First-principles data

In3GaAs2Sb2(010) in Cm, 11.0 Å film by hybrid DFT (HSE06) => calculated energy gap 1.09 eV